Calculated properties

Calculations on CdAl₂Te₄ in I4̄2m with r2SCAN+rVV10 yield a calculated density of 5.02 g/cm3, an E_hull (compound itself excluded from the hull) of 16 meV/atom and a cohesive energy per atom of 3.23 eV per atom. In the lab, CdAl2Te4 (defect chalcopyrite or defect stannite) shows a density of 5.1 g/cm³ (298 K).

With r2SCAN+rVV10, we obtain for K6CdTe4 in P63mc a magnetization M of 0.00 μB/atom.